First-principles data

compound  space group  case  functional  remark  result  experimental value
Ag4Al5  P-1  -  r²SCAN  -  energy of the lowest-lying plasmon 13.15 eV  -
La3VN5  I4/mcm  -  r²SCAN with spin–orbit coupling  -  MAE per unit volume 0.042 MJ/m³; MCA energy 0.035 meV per magnetic atom  -
Pt12AuSb3  P4/mmm  197Au Mössbauer spectrum  r²SCAN  -  Au quadrupole splitting 0.67 mm/s; EFG Vzz (Au) 6.33 ×10²¹ V/m²; Au quadrupolar asymmetry parameter ηQ 0.00  -
polar orthorhombic HfO2  Pca2_1  aluminum at the hafnium position, under the most favorable growth conditions for the defect  r²SCAN with HSE06 band edges  further charges may be stable  defect formation enthalpy with the Fermi energy at midgap 0.77 eV  -
Y2CoFeO6  C2/m  -  r²SCAN+U  -  EFG Vzz (Fe) -1.43 ×10²¹ V/m²; Fe quadrupolar asymmetry parameter ηQ 0.79  -
TbPdSb2  P4/nmm  -  r²SCAN  -  energy of the lowest-lying plasmon 14.98 eV  -
IrAsS4  C2/m  -  r²SCAN+rVV10  -  EFG Vzz (Ir) 9.22 ×10²¹ V/m²; Ir quadrupolar asymmetry parameter ηQ 0.74; Ir NQCC (absolute value) 182 MHz; Ir NQR frequency ν_NQR (highest line) 98.9 MHz  -
TiSe5  Cmcm  electron carriers  r²SCAN with spin–orbit coupling  The undoped crystal's own electrons and holes change the coefficient by 10 μV/K or more up to 10¹⁹ per cm³ at 300 K, up to 10²⁰ at 600 K and up to 10²⁰ at 900 K, and the second set's often at heavier doping and lower temperature too. Those values hang on the gap, and on giving electrons and holes the same relaxation time. r2SCAN usually makes a gap too narrow  thermoelectric power (TEP) at 900 K with doping of 1e+18 per cubic centimetre -3 μV K⁻¹  -
diamond-cubic Ge  Fd-3m  S on Ge's site  HSE06  -  ε(1+/2+) − Ev 0.19 eV; Ec − ε(1+/2+) 0.58 eV; ε(0/1+) − Ev 0.52 eV; Ec − ε(0/1+) 0.24 eV  Ge (Fd-3m): defect level below the conduction band 280 meV (for S, double donor, neutral state D0 (0/+), substitutional), defect level below the conduction band 0.3 eV (for S, donor (+/0), substitutional)
TaCoRuIr  Pmmm  -  r²SCAN  -  EFG Vzz (Ir) 10.9 ×10²¹ V/m²; Ir quadrupolar asymmetry parameter ηQ 0.40; Ir NQCC (absolute value) 214 MHz; Ir NQR frequency ν_NQR (highest line) 110 MHz  -
SrAuSi3  I4mm  -  r²SCAN  -  Au NQCC (absolute value) 82.5 MHz; Au NQR frequency ν_NQR (highest line) 41.2 MHz  -
Bi3SbSe6  P2_1/m  -  r²SCAN with spin–orbit coupling  The undoped crystal's own electrons and holes change the coefficient by 10 μV/K or more up to 10¹⁸ per cm³ at 600 K and up to 10¹⁹ at 900 K, and the second set's often at heavier doping and lower temperature too. Those values, of which some even have their sign reversed, hang on the gap, and on giving electrons and holes the same relaxation time. r2SCAN usually makes a gap too narrow. HSE06 gives these bands a gap of 0.86 eV  ratio of electrical conductivity to relaxation time at 300 K without doping 9.9e-06 ×10¹⁸ per Ω m s  -